Simulation summary

CsRbTeSe (P3m1)
functional: MS1
calculated band gap: 1.21 eV

Y4CdAuZn2 (Pmm2)
functional: MACE-MPA-0 (machine-learned potential)
formation energy: -0.48 eV per atom